Calculated properties

[WC] TiGa₃ intermetallic (Pm3̄m), (111) surface plane, film thickness 11.4 Å: calculated band gap = 0.0 eV; vs experiment: bulk TiGa3 (tetragonal, I4/mmm): band gap = 0 eV (a metal, no gap)
[DFT-PBE] NaLiPt4 (F-43m), Ag substituting for Na, 1 in 4: lattice constant a = 7.498 Å, mean distance from the doped site to its 16 nearest neighbours = 3.108 Å, change in volume per atom = -0.483 %